Crystal	Space group	Method	Heat of formation [eV/atom]
orthorhombic Ti2NbIr	Ama2	r²SCAN+D3(BJ)-ATM	-0.60
cubic SrAgRhH6	F-43m	optB88-vdW	-0.31
tetragonal Mg3CdO4	P4/mmm	r2SCAN meta-GGA	-2.48
HHgOF	Pnma	SevenNet-l3i5 (machine-learned potential)	-1.00